Task: estimate the DFT-r2SCAN result for V2BiLuO8 [I-4].
Answer: volume 12.1 Å3/atom